First-principles data

[PBEsol on HSE06 geometries] 3C-carborundum, defect pair of a P dopant on a Si site and a C vacancy defect (P_Si–Vac_C), 3C polytype, charge +2, spin 1/2, about C3v symmetry, nucleus: Si with 3 C at 1.84 to 1.86 Å, 3.27 Å from the atom with the most spin, mean of 3 alike (remark: the isotropic part lacks core polarization): A_iso(²⁹Si) = -37.3 MHz, ²⁹Si anisotropic hyperfine parameter b (with A∥ = a + 2b) = -7.32 MHz
[HISS] an O vacancy with added N near the interface of amorphous HfO2 on amorphous SiO2 (model 2), 1.0 Å into the amorphous HfO2 from interface 1 (remark: one site in one model; shallow levels aren't counted; includes a wider rearrangement of the stack; a more oxidized form may be more stable): thermodynamically stable charge state with EF at the valence band maximum of amorphous HfO2 = 5 e, charge state of lowest formation energy at the conduction band minimum of amorphous HfO2 = -1 e
[r2SCAN+rVV10] α-cristobalite SiO2(101) surface with 4.9 single silanol groups/nm², reaction B-O-H* + AlMe3 → B-O-AlMe2* + CH4 (next cycle's ligand exchange; following O-H* + BCl3 → O-BCl2* + HCl and then O-BCl2* + H2O → O-BCl(OH)* + HCl and then O-BCl(OH)* + H2O → O-B(OH)2* + HCl; the grafted B is bonded to one O of the surface), 1.63 nm² supercell (remark: charges from the smooth valence density): q_Bader(reacting Al) at the TS = 2.32 e, q_Bader(reacting C) at the TS = -0.55 e
[RPBE//r2SCAN+rVV10] β-Ga2O3(010) (clean surface), etch step (*F)(*O)2(*OH)GaF2 → the surface without it + GaF3(g) (GaF3 leaving; once the site has reacted with 3 HF), 1.37 nm² surface cell (remark: not checked against measurements; it's only for a move to another site; other bonds change too; the saddle may be that of another motion; the surface is metastable, as it has a lower form): ΔE_overall (maximum of later-state minus earlier-state energy, incl. desorption) = 1.74 eV
[rev-vdW-DF2] decomposition of SiH2I2* to SiHI2* + H* over silicon-terminated NiSi2(111) with preadsorbed iodine (6.1 atoms/nm²), surface cell area 1.15 nm² (remark: not checked against measurements): reaction energy with each species adsorbed separately = 0.07 eV
[BEEF-vdW on rescaled rev-vdW-DF2 geometries] Pt substituted for one Ti atom 2.2 Å below the TiN(100) surface (remark: the same calculation in rev-vdW-DF2 missed its lab check on pure metals; run without spin, though it may be magnetic): formation energy of substitutional Pt on the Ti site (referenced to the elemental solids) = 6.29 eV, energy change on moving the impurity to this site from an equivalent site 4.2 Å below the surface = -0.99 eV
[r2SCAN molecular dynamics] F/Si(100) at a coverage of 13.5 atoms/nm² (starting from the clean p(2×2) buckled-dimer surface), one impact of a neutral 25 eV Ne atom, normally incident, aim offset 0.1 Å from the highest Si atom, line passing F (0.8 Å above the top) at 1.30 Å and F (0.6 Å above the top) at 1.50 Å, slab 0 K, depth origin at the host's highest atom, increasing downward, negative above (remark: one trajectory, not a mean): kinetic energy of the target slab 235.8 fs into the simulation = 7.47 eV
[optB88-vdW//rev-vdW-DF2] elementary step HCHO* → HCO* + H* on CO-covered Ru(0001) with 9.8 preadsorbed CO per nm², surface cell area 1.02 nm² (remark: not checked against measurements): reaction energy with each species adsorbed separately = -0.26 eV
[HSE06] monoclinic HfO2 (space group P21/c), N on O's site next to a vacancy of O, on the O site with 4 Hf neighbours at a mean 2.20 Å and the O site with 3 Hf neighbours at a mean 2.08 Å, net spin 1 μB at charge +2 and 0 μB at charge +1, in a metastable form at charge +2 (remark: one charge is never the lowest (negative U); such values missed their lab check): emission linewidth at 0 K for electron capture by the +2 charge state = 0.52 eV
[HSE06 ΔSCF on r2SCAN+rVV10 geometries] amorphous InGaZnO4 surface with OH at an areal density of 6.9 nm⁻², surface Zn atom (bonded to 4 O; 2.5 Å below the adsorbate-free surface's top heavy atom) beside the adsorbed product of the step O-HfCl3* + H2O → O-HfCl2(OH)* + HCl (earlier: HfCl4 binds at O-H and loses Cl as HCl), adsorption density 0.86 nm⁻² (remark: its lab check passed, but had no case like this; one small patch, and a learned potential made the glass; the surface is metastable, as it has a lower form; its calibration, in a metal, may not carry over; the product may have lower forms): Zn 2p3/2 binding energy (referenced to the vacuum level of the adsorbate-free surface, calibrated to one measured line) = 1026.11 eV
[rev-vdW-DF2] pristine Ir(111), band of the bend of CH bonded to two C and Ir (mixed with the C-C stretch of CH bonded to two C and Ir; the highest in wavenumber of 5 such; 2 modes per cell) at the reacting site after the step RuCp2 → Ru(C5H5)* + C5H5*, cell area 1.0 nm² (remark: such values missed their lab check in r2SCAN+rVV10; the product may have lower forms): intensity-weighted average harmonic wavenumber = 1332 cm⁻¹
[RPBE//r2SCAN+rVV10] initially clean Rh(111) after adsorption of 8.0 N atoms per nm², reaction NH3(g) → N(surface) + 3/2 H2(g), 0.75 nm² surface cell (remark: r2SCAN+rVV10 missed its lab check; r2SCAN+rVV10's magnetism here may be an artefact): average ΔE of reaction over the coverage range from zero to the present coverage = 1.24 eV
[HSE06 on r2SCAN geometries] amorphous In-Ga-Zn oxide (In:Ga:Zn = 1:1:2), O atom (bonded to 1 Ga and 2 Zn at 1.82 to 1.89 Å) (the lower in coupling of 2 such), defect-free, quenched sample 7 (remark: such values missed their lab check; a learned potential made the glass): nuclear quadrupole coupling constant C_Q of ¹⁷O = 4.02 MHz
[ωB97M-V//ωB97X-D3(BJ)] YCl3 + SiH3N(CH3)2 → Y(N(CH3)2)Cl2 + SiH3Cl (ligand exchange, gas phase) (remark: not checked against measurements): ΔHr(T = 298 K) = 68.0 kJ/mol, Gibbs free energy of reaction at 100 °C and 1 bar = 70.7 kJ/mol, Gibbs free energy of reaction at 200 °C and 1 bar = 71.9 kJ/mol, Gibbs free energy of reaction at 300 °C and 1 bar = 73.1 kJ/mol, Gibbs free energy of reaction at 400 °C and 1 bar = 74.3 kJ/mol
[r2SCAN ΔSCF on HSE06 geometries] SiO2 on 4H-SiC(11-20), C atom (bonded to 1 C at 1.57 Å and 3 Si at 1.93 to 1.95 Å; 1.7 Å from the defect's centre; 3.9 Å into the 4H-SiC from the interface) at a Si vacancy (charge +1; spin moment 1 μB; 5.3 Å into the 4H-SiC from the interface) in a stack (remark: atoms' shifts narrowly missed their lab check; one small model of the interface; the mean of any spin-split line; atoms move off their sites): ΔEB(C 1s) relative to the same atom in the defect-free system = 1.05 eV
[r²SCAN] amorphous indium zinc oxide with an atomic In:Zn ratio of 2:1, In atom (bonded to 6 O; 3.68 Å from the defect) at an O vacancy (charge +2; the missing O was bonded to 4 In; nearest metals In at 2.3 Å, In at 2.4 Å, In at 2.5 Å, In at 2.8 Å and Zn at 3.4 Å) (remark: not checked against measurements; a learned potential made the glass; without the cell's charged background, about 0.2 eV higher per unit of positive charge; with the core hole its sign may differ): In 1s binding energy shift without final-state effects, relative to the In average in the defect-free film = 0.07 eV, In 1s binding energy shift in the initial-state approximation, relative to the same atom without the defect = 0.09 eV